In₂Ti₂O₇ (space group C2/m, monoclinic) was studied in Boltzmann equation in r2SCAN, where its relative coherence contribution to the lattice thermal conductivity at room temperature (BTE, r2SCAN) equals 6.47 %, its lattice thermal conductivity anisotropy ratio κ_max/κ_min at room temperature (BTE, r2SCAN) equals 1.12, its 300 K lattice thermal conductivity (LTC) in the lowest-κ direction from r2SCAN Boltzmann transport calculations equals 5.81 W/(m·K), its mean ratio of phonon line width to phonon frequency at room temperature (DFT-BTE, r2SCAN) equals 3.15 % and its r2SCAN direction-averaged lattice thermal conductivity κL at room temperature equals 6.13 W/(m·K).